Simulation summary

Task: estimate the rev-vdW-DF2//r2SCAN+rVV10 result for the reaction Si3H8(g) → SiH(SiH3)2* + H* (dissociative adsorption) at neighbouring atoms of two dimers in one row (bare Si and bare Si) on clean Si(001)-(2×1) surface (2.36 nm² supercell) (remark: not checked against measurements; a state with two lone dangling bonds may have a lower, spin-polarized form).
Answer: energy of reaction, from isolated reactants to product -2.18 eV

Q: What does DD-PBE0 give for one N atom replacing one O atom in amorphous In-Zn oxide (In:Zn atomic ratio 1:1) (remark: a learned potential made the glass; not checked against measurements, and a related check on crystals missed)?
A: The standard deviation of the (+1/-1) charge transition level over sites is 0.24 eV and the intersite standard deviation of the height of the (+1/-1) level above the top of the valence band is 0.29 eV.

Task: estimate the rev-vdW-DF2 result for AlH3I* dissociation to AlH2I* + H* on the Al3Sc(111) surface exposing both Al and Sc (remark: this method missed its lab check; a pose with a barely broken bond is lower; the saddle has no imaginary mode on a rigid slab).
Answer: E_TS − E_IS, with the adsorbed reactant as initial state 0.01 eV

Task: estimate the PBEsol on HSE06 geometries result for a regular Si-Si bond with added H (charge -1; 1.6 Å into the Si from the interface; nearest its centre are Si at 1.0 Å, H at 1.2 Å and Si at 1.6 Å) in a stack of SiO2 on Si(001) (model 2) (remark: atoms' shifts narrowly missed their lab check; one small model of the interface).
Answer: change in initial-state Si 2p binding energy caused by the defect at one atom 4.0 Å from its centre -0.65 eV, change in initial-state Si 2p binding energy caused by the defect at one atom 4.1 Å from its centre -0.29 eV, change in initial-state O 1s binding energy caused by the defect at one atom 4.2 Å from its centre -0.34 eV, change in initial-state Si 2p binding energy caused by the defect at one atom 4.4 Å from its centre -0.33 eV, change in initial-state Si 2p binding energy caused by the defect at one atom 4.6 Å from its centre -0.33 eV and change in initial-state Si 2p binding energy caused by the defect at one atom 4.9 Å from its centre -0.34 eV

Task: estimate the rev-vdW-DF2 result for dissociation of adsorbed SiHI3 into SiHI2* and I* on Si-terminated NbSi2(10-12) (remark: not checked against measurements; an adsorbate has partly split).
Answer: reaction energy relative to isolated adsorbed species, without coadsorbate interactions -0.62 eV

Task: estimate the r2SCAN+rVV10 result for the etch step (*N)2(*NH)Si(NH2) + HI(g) → (*N)2(*NH)SiI + NH3(g) (HI replacing NH2) on β-Si3N4(0001) terminated with 6.0 NH2/nm² and 6.0 NH/nm² (1.50 nm² supercell) (remark: this method missed its lab check on barriers; a higher saddle may lie on the way; the saddle covers only a later part of the step; the saddle may be that of another motion).
Answer: reaction barrier with respect to the path's starting point 1.94 eV and transition-state energy relative to the separated reactants 0.67 eV

Q: What does rev-vdW-DF2 give for Ru(dmbd)(CO)2 adsorbed on Ru/Si-terminated CsCl-type RuSi(110) (dmbd: 2,3-dimethylbutadiene)?
A: The nearest-neighbour Ru_ads–Si_surf distance is 2.37 angstrom, the nearest-neighbor distance from adsorbate Ru to surface Ru is 2.82 angstrom, the nearest-neighbour C_ads–Ru_surf distance is 2.10 angstrom, the longest Ru–C bond in the adsorbed species is 2.31 angstrom, the longest C-C bond length in the adsorbate is 1.50 angstrom and the longest C–O bond in the adsorbed species is 1.19 angstrom.

Q: What does r2SCAN+rVV10 give for a shorted capacitor of tetragonal (P4mm) BaTiO3 (001) between Au(001) electrodes (16 cation planes thick, ending in TiO2 below and BaO above, fcc Au strained to fit the film, abrupt single-domain model, polarized toward the top interface, planes counted from the interface that the polarization points away from) (remark: not checked against measurements)?
A: The polar cation–anion offset (out of plane, cation plane no. 7) is 0.15 angstrom, the polar cation–anion offset (out of plane, cation plane no. 8) is 0.13 angstrom, the polar cation–anion offset (out of plane, cation plane no. 9) is 0.15 angstrom, the polar cation–anion offset (out of plane, cation plane no. 10) is 0.13 angstrom, the polar cation–anion offset (out of plane, cation plane no. 11) is 0.15 angstrom and the polar cation–anion offset (out of plane, cation plane no. 12) is 0.13 angstrom.

Q: What does r2SCAN with semicore states give for an O atom (bonded to 1 In, 1 Ga and 1 Zn at 1.81 to 2.03 Å) in InGaZnO4 (amorphous, quench rate = 3 K/ps) (pristine, quenched model 4) (remark: such values missed their lab check; a learned potential made the glass)?
A: The ¹⁷O C_Q is 5.48 MHz.

Q: What does rev-vdW-DF2 give for oxygen adatom on oxygen-precovered rhodium (111) (10.2 × 10¹⁴ preadsorbed atoms/cm²) (supercell area of 1.57 nm²)?
A: The net Bader charge of the adsorbate is -0.68 e, the ΔΦ_ads is 0.08 eV and the wavenumber of the stiffest harmonic adsorbate mode is 521 cm-1.

Task: estimate the transition-state theory on optB88-vdW//r2SCAN+rVV10 result for the reaction Ru(tmm)(CO)3 → C7H5O3Ru* + H* (by C-H scission; Ru(tmm)(CO)3 = tricarbonyl(trimethylenemethane)ruthenium) at a full inhibitor layer of (dimethylamino)trimethylsilane (bound by SiMe3(NMe2) → SiC5H14N* + ½ H2; 2.0 per nm²) on Co(0001) (clean surface) (10 Pa gas pressure, 1.47 nm² cell) (remark: not checked against measurements; from a constrained structure, not a true saddle; the inhibitors move aside, over an unknown barrier; the top may be a constrained point on the way into the layer; with estimated vibrations).
Answer: log10[k(250 °C)/s⁻¹] for the adsorbed precursor state reacting 5.1

Task: estimate the r2SCAN result for Pca2₁ Hf0.5Zr0.5O2 with La on 6.25% and P on 6.25% of the cation sites (σ = 0, single SQS configuration, Hf14Zr14La2P2O64) (remark: not checked against measurements; the polar phase is strongly distorted; a more distorted form of the stress-free polar phase is lower; uncertain, as one strain is very soft).
Answer: bulk modulus (Voigt–Reuss–Hill average) 158 GPa and Hill-averaged shear modulus 56 GPa